First-principles data

SiH2(NHtBu)2 adsorbed on bare TiN(111), ending in Ti (coverage 0.68 per nm², reacted: split into SiC8H21N2 (on Ti) and H (on Ti), 1 Si-H bond opened) was studied in vdW-DF2 (remark: the same calculation in r2SCAN+rVV10 missed its lab check; other products may be lower), where its ΔE_ads, reactive, from the gas phase (exothermic < 0) equals -3.20 eV.
OH adsorbed on GaN(10-10), with one OH on each top Ga and one H on each top N (coverage 1.01 per nm², reacted: OH2 (with H from the surface, unbound)) was studied in RPBE-D3//r²SCAN+rVV10 (remark: not checked against measurements; other products may be lower), where its ΔE_ads, reactive, from the gas phase (exothermic < 0) equals -1.00 eV.
Within r²SCAN+rVV10, SiHMe3 adsorbed on bare Pd(111) (coverage 0.95 per nm², reacted: split into SiC3H9 (on Pd) and H (on Pd), 1 Si-H bond opened) (remark: this method missed its lab check; other products may be lower) is found to have a ΔE_ads, reactive, from the gas phase (exothermic < 0) of -2.23 eV.
SF6 on the bare (0001) facet of hexagonal La2O3 (coverage 0.83 per nm², reacted: split into SF4 (on La) and 2 × F (on La), 2 S-F bonds opened) was studied in r²SCAN+rVV10 (remark: not checked against measurements; other products may be lower), where its ΔE_ads, reactive, from the gas phase (exothermic < 0) equals -1.48 eV.
Within RPBE-D3//r²SCAN+rVV10, hexafluorobutadiene adsorbed on Si0.5Ge0.5(100), with OH on each dimer's Si and H on its Ge, on alternate sides of the row (coverage 0.82 per nm², reacted: 1 of its C on 1 Ge, 1 of its C on 1 Si, inserted into a surface bond, and in the surface 1 Ge-Si bond opened) (remark: not checked against measurements; one random arrangement of the alloy; other products may be lower) is found to have a ΔE_ads, reactive, from the gas phase (exothermic < 0) of -0.82 eV.
CF2 on fluorine-treated anatase TiO2(001), terminal F density 4.7 nm⁻² (coverage 0.78 per nm², reacted: split into CF (on O and Ti) and F (on Ti), 1 C-F bond opened) was studied in HSE06-D3//r²SCAN+rVV10 (remark: not checked against measurements; the real surface's reconstruction is left out; other products may be lower), where its ΔE_ads, reactive, from the gas phase (exothermic < 0) equals -1.92 eV.
NF3 on defective single-layer MoS2 (unsupported), with 1 in 16 S sites of the top S layer vacant (coverage 0.72 per nm², reacted: split into NF2 (unbound) and F (on Mo), 1 F-N bond opened) was studied in HSE06-D3//r²SCAN+rVV10 (remark: not checked against measurements; other products may be lower), where its ΔE_ads, reactive, from the gas phase (exothermic < 0) equals -1.96 eV.
Within RPBE-D3//r²SCAN+rVV10, SiMe3(NMe2) adsorbed on α-quartz SiO2(10-10) with 7.6 vicinal silanols per nm² (coverage 0.76 per nm², reacted: SiC5H16N (with H from the surface, unbound)) (remark: the same calculation in r2SCAN+rVV10 missed its lab check; other products may be lower) is found to have a ΔE_ads, reactive, from the gas phase (exothermic < 0) of -0.97 eV.
SiMe3(NMe2) adsorbed on bare tetragonal SrTiO3(001), TiO2-ended (coverage 0.83 per nm², reacted: split into SiC4H12N (on O and Ti) and CH3 (on Ti), 1 Si-C bond opened) was studied in r²SCAN+rVV10 (remark: not checked against measurements; the real surface's reconstruction is left out; other products may be lower), where its ΔE_ads, reactive, from the gas phase (exothermic < 0) equals -1.64 eV.
ClF3 adsorption on chlorinated monoclinic HfO2(-111) bearing 2.3 μ1-Cl and 6.9 μ2-Cl per nm² (coverage 0.76 per nm², reacted: split into F2Cl2 (with Cl from the surface, on Hf) and F (on Hf), 1 Cl-F bond opened) was studied in RPBE-D3//r²SCAN+rVV10 (remark: not checked against measurements; other products may be lower), where its ΔE_ads, reactive, from the gas phase (exothermic < 0) equals -0.98 eV.
BCl3* on rutile GeO2(110) fluorinated with 5.6 on-top and 5.6 bridging F per nm² (coverage 0.93 per nm², reacted: split into BFCl2 (with F from the surface, unbound) and Cl (on Ge), 1 B-Cl bond opened) was studied in ωB97M-V//r²SCAN+rVV10 (remark: not checked against measurements; depends on the slab's thickness; other products may be lower), where its ΔE_ads, reactive, from the gas phase (exothermic < 0) equals -0.89 eV.
WF6 precursor or reactant on an unpassivated monoclinic ZrO2(001) surface (coverage 0.93 per nm², reacted: split into WOF4 (with O from the surface, on O and Zr) and 2 × F (on Zr), 2 W-F bonds opened) was studied in rev-vdW-DF2//r²SCAN+rVV10 (remark: not checked against measurements; the surface is metastable, as it has a lower form; other products may be lower), where its ΔE_ads, reactive, from the gas phase (exothermic < 0) equals -4.70 eV.
H2O2(ads) on clean Cu(100) (coverage 0.99 per nm², reacted: split into 2 × OH (on Cu), 1 O-O bond opened) was studied in RPBE (remark: the same calculation in r2SCAN+rVV10 missed its lab check; other products may be lower), where its ΔE_ads, reactive, from the gas phase (exothermic < 0) equals -3.10 eV.
H2O2 on the bare In2O3(111) surface, bixbyite structure (coverage 0.56 per nm², reacted: split into O2H (on In) and H (on O), 1 O-H bond opened) was studied in r²SCAN+rVV10 (remark: other products may be lower), where its ΔE_ads, reactive, from the gas phase (exothermic < 0) equals -2.24 eV.
OH adsorbed on Co(0001), with a full layer of H in fcc hollows (coverage 1.19 per nm², reacted: OH2 (with H from the surface, unbound)) was studied in RPBE (remark: not checked against measurements; other products may be lower), where its ΔE_ads, reactive, from the gas phase (exothermic < 0) equals -2.72 eV.
adsorption of O3 on GaAs(100)-(2×2) with As–As dimers, each bonded to one H (coverage 0.78 per nm², reacted: split into O2 (on As and Ga) and O (on As and Ga), 1 O-O bond opened) was studied in ωB97M-V//r²SCAN+rVV10 (remark: not checked against measurements; other products may be lower), where its ΔE_ads, reactive, from the gas phase (exothermic < 0) equals -5.09 eV.